Formula, Symmetry, Functional, Result
GaMg2Pd2Sc5, P4/mbm, DFT-r2SCAN, PDOS(EF) of scandium 3d orbitals per eV per atom of Sc 1.14; PDOS(EF) of palladium 4d orbitals per eV per atom of Pd 0.059; PDOS(EF) of gallium 4s orbitals per eV per atom of Ga 0.016; PDOS(EF) of gallium 4p orbitals per eV per atom of Ga 0.39
CuPRu, Pmn21, DFT-r2SCAN, PDOS(EF) of ruthenium 4d orbitals per eV per atom of Ru 0.33; PDOS(EF) of copper 3d orbitals per eV per atom of Cu 0.063; PDOS(EF) of phosphorus 3p orbitals per eV per atom of P 0.13
YSc2Mg9, R-3m, DFT-r2SCAN, PDOS(EF) of yttrium 4d orbitals per eV per atom of Y 1.49; PDOS(EF) of scandium 3d orbitals per eV per atom of Sc 2.12
HfCoRh4Zn2, P4/mmm, DFT-r2SCAN, PDOS(EF) of hafnium 5d orbitals per eV per atom of Hf 0.21; PDOS(EF) of cobalt 3d orbitals per eV per atom of Co 1.48; PDOS(EF) of rhodium 4d orbitals per eV per atom of Rh 0.73; PDOS(EF) of zinc 3d orbitals per eV per atom of Zn 0.010
CCoSiU, P4/nmm, DFT-r2SCAN, PDOS(EF) of uranium 6d orbitals per eV per atom of U 0.028; PDOS(EF) of uranium 5f orbitals per eV per atom of U 0.34; PDOS(EF) of cobalt 3d orbitals per eV per atom of Co 0.056; PDOS(EF) of silicon 3p orbitals per eV per atom of Si 0.013; PDOS(EF) of carbon 2p orbitals per eV per atom of C 0.016
Al4La2Pd3Zn, P-4m2, DFT-r2SCAN, PDOS(EF) of lanthanum 5d orbitals per eV per atom of La 1.26; PDOS(EF) of lanthanum 4f orbitals per eV per atom of La 0.10; PDOS(EF) of palladium 4d orbitals per eV per atom of Pd 0.25; PDOS(EF) of zinc 3d orbitals per eV per atom of Zn 0.019; PDOS(EF) of aluminum 3p orbitals per eV per atom of Al 0.84
CaGa2MgZn2, P-3m1, DFT-r2SCAN, PDOS(EF) of calcium 3d orbitals per eV per atom of Ca 0.41; PDOS(EF) of zinc 3d orbitals per eV per atom of Zn 0.011; PDOS(EF) of gallium 4s orbitals per eV per atom of Ga 0.020; PDOS(EF) of gallium 4p orbitals per eV per atom of Ga 0.47
SSeY, P21/c, DFT-r2SCAN, PDOS(EF) of yttrium 4d orbitals per eV per atom of Y 0.058; PDOS(EF) of selenium 4p orbitals per eV per atom of Se 0.10; PDOS(EF) of sulfur 3p orbitals per eV per atom of S 0.004
SrCaMg, Pnma, DFT-r2SCAN, PDOS(EF) of strontium 4d orbitals per eV per atom of Sr 1.42; PDOS(EF) of calcium 3d orbitals per eV per atom of Ca 0.88
Ti2Co7, Fmmm, DFT-r2SCAN, PDOS(EF) of titanium 3d orbitals per eV per atom of Ti 0.69; PDOS(EF) of cobalt 3d orbitals per eV per atom of Co 0.78
AsCu5, P-62m, DFT-r2SCAN, PDOS(EF) of copper 3d orbitals per eV per atom of Cu 0.13; PDOS(EF) of arsenic 4s orbitals per eV per atom of As 0.079; PDOS(EF) of arsenic 4p orbitals per eV per atom of As 0.61
Al3CuGe2Tb3, P-62m, DFT-r2SCAN, PDOS(EF) of terbium 5d orbitals per eV per atom of Tb 0.57; PDOS(EF) of copper 3d orbitals per eV per atom of Cu 0.15; PDOS(EF) of aluminum 3p orbitals per eV per atom of Al 0.21; PDOS(EF) of germanium 4s orbitals per eV per atom of Ge 0.019; PDOS(EF) of germanium 4p orbitals per eV per atom of Ge 0.26
AgBa5Zn2, I4/mcm, DFT-r2SCAN, PDOS(EF) of barium 5d orbitals per eV per atom of Ba 1.08; PDOS(EF) of silver 4d orbitals per eV per atom of Ag 0.031; PDOS(EF) of zinc 3d orbitals per eV per atom of Zn 0.007
Al2Ca3Ge3, Pnma, DFT-r2SCAN, PDOS(EF) of calcium 3d orbitals per eV per atom of Ca 0.026; PDOS(EF) of aluminum 3p orbitals per eV per atom of Al 0.012; PDOS(EF) of germanium 4s orbitals per eV per atom of Ge 0.002; PDOS(EF) of germanium 4p orbitals per eV per atom of Ge 0.043
Ti2O, Pnnm, DFT-r2SCAN, PDOS(EF) of titanium 3d orbitals per eV per atom of Ti 0.51; PDOS(EF) of oxygen 2p orbitals per eV per atom of O 0.028
GaMg3Sn2, Cmmm, DFT-r2SCAN, PDOS(EF) of gallium 4s orbitals per eV per atom of Ga 0.088; PDOS(EF) of gallium 4p orbitals per eV per atom of Ga 0.39; PDOS(EF) of tin 5s orbitals per eV per atom of Sn 0.059; PDOS(EF) of tin 5p orbitals per eV per atom of Sn 0.46
Mo2P3, P-6m2, DFT-r2SCAN, PDOS(EF) of molybdenum 4d orbitals per eV per atom of Mo 0.35; PDOS(EF) of phosphorus 3p orbitals per eV per atom of P 0.040
Ag3SnSr, Cm, DFT-r2SCAN, PDOS(EF) of strontium 4d orbitals per eV per atom of Sr 0.45; PDOS(EF) of silver 4d orbitals per eV per atom of Ag 0.041; PDOS(EF) of tin 5s orbitals per eV per atom of Sn 0.076; PDOS(EF) of tin 5p orbitals per eV per atom of Sn 0.53
CuMg2Sc, Cmcm, DFT-r2SCAN, PDOS(EF) of scandium 3d orbitals per eV per atom of Sc 1.45; PDOS(EF) of copper 3d orbitals per eV per atom of Cu 0.060
BMnSi, P21/m, DFT-r2SCAN, PDOS(EF) of manganese 3d orbitals per eV per atom of Mn 0.25; PDOS(EF) of silicon 3p orbitals per eV per atom of Si 0.028; PDOS(EF) of boron 2p orbitals per eV per atom of B 0.017
VCo2Zn, Fm-3m, DFT-r2SCAN, PDOS(EF) of vanadium 3d orbitals per eV per atom of V 0.54; PDOS(EF) of cobalt 3d orbitals per eV per atom of Co 0.32; PDOS(EF) of zinc 3d orbitals per eV per atom of Zn 0.013
BiPt4Sn3Sr2, P-4m2, DFT-r2SCAN, PDOS(EF) of strontium 4d orbitals per eV per atom of Sr 0.40; PDOS(EF) of platinum 5d orbitals per eV per atom of Pt 0.29; PDOS(EF) of tin 5s orbitals per eV per atom of Sn 0.069; PDOS(EF) of tin 5p orbitals per eV per atom of Sn 0.53; PDOS(EF) of bismuth 6s orbitals per eV per atom of Bi 0.059; PDOS(EF) of bismuth 6p orbitals per eV per atom of Bi 0.30
TlCuPdCl5, C2/c, r2SCAN+U+rVV10, PDOS(EF) of thallium 6s orbitals per eV per atom of Tl 0.003; PDOS(EF) of thallium 6p orbitals per eV per atom of Tl 0.012; PDOS(EF) of copper 3d orbitals per eV per atom of Cu 0.069; PDOS(EF) of palladium 4d orbitals per eV per atom of Pd 0.60; PDOS(EF) of chlorine 3p orbitals per eV per atom of Cl 0.14
La2Ni4SnAs3, P-4m2, DFT-r2SCAN, PDOS(EF) of lanthanum 5d orbitals per eV per atom of La 0.46; PDOS(EF) of lanthanum 4f orbitals per eV per atom of La 0.097; PDOS(EF) of nickel 3d orbitals per eV per atom of Ni 0.65; PDOS(EF) of tin 5s orbitals per eV per atom of Sn 0.086; PDOS(EF) of tin 5p orbitals per eV per atom of Sn 0.28; PDOS(EF) of arsenic 4s orbitals per eV per atom of As 0.035